Computed values

Compound	Space group	Functional	Result
Ag3CeCl7	Cm	r²SCAN+rVV10 shifted to the HSE06 gap	calculated absorption onset relative to the band gap 0.12 eV; photon energy at which the direct absorption coefficient reaches 10 μm⁻¹ 1.63 eV; α at 589 nm (direct transitions only) 15 per μm; photovoltaic efficiency limit of a 0.5 μm film from direct optical transitions 29.8 %
Pt3Fe5	Cmmm	DFT-r2SCAN	free-carrier plasma frequency 5.75 eV; r.m.s. Fermi speed 5.72 ×10⁵ m/s; resistivity–mean free path product (ρλ) 11.1 ×10⁻¹⁶ Ω m²; lowest Drude plasma frequency 5.62 eV; plasma frequency along the direction where it is highest 5.98 eV; resistivity × MFP along the best axis 10.3 ×10⁻¹⁶ Ω m²
ZnNiSi	P4/nmm	DFT-r2SCAN	Bader volume averaged over Ni sites 11.7 Å3; Bader volume averaged over Zn sites 12.8 Å3; Bader volume averaged over Si sites 15.0 Å3
Ga2Zr6C	P2_1/c	DFT-r2SCAN	free-carrier plasma frequency 1.71 eV; r.m.s. Fermi speed 1.68 ×10⁵ m/s; resistivity–mean free path product (ρλ) 30.7 ×10⁻¹⁶ Ω m²; lowest Drude plasma frequency 1.48 eV; plasma frequency along the direction where it is highest 1.85 eV; resistivity × MFP along the best axis 27.2 ×10⁻¹⁶ Ω m²
UK2O2F4	C2/m	DFT-r2SCAN	calculated lowest direct bandgap 2.96 eV; calculated E_gap with SO coupling 2.66 eV
Cr2ZrTaO8	Cmmm	r²SCAN+U	calculated E_gap with SO coupling 0.00 eV
ZnAu3Ba2Ge4	P-4m2	DFT-r2SCAN	Re(ε) at 633 nm -2.1; imaginary part of the dielectric function at 633 nm 12
Sr5CaZn4	P4/mmm	DFT-r2SCAN	nearest-neighbour bond length d(Sr–Zn) 3.32 Å; distance between nearest calcium atoms 3.91 Å
TiFe3Bi3BaO12	R3	r²SCAN+U	E(VB) − E(VB−1) in the spin channel of the valence-band maximum 0.00 eV
ScCo2RuB	P4/mmm	DFT-r2SCAN	net spin moment 0.38 μ_B/atom
In3CuSr4	Pmm2	DFT-r2SCAN	shear modulus 14.7 GPa; E-modulus 37.2 GPa; Poisson ratio 0.26; density 4.57 g/cm^3; bulk modulus (K) 25.3 GPa; universal elastic anisotropy (A_U) 0.86
SmPm2NdN4	P2/m	DFT-r2SCAN	energy spacing of the two uppermost valence bands 0.00 eV